Simulation summary

compound	symmetry	method	calculated VBM–CBM gap [eV]
AlFeBi2O6	R3, #146	PBEsol0	3.84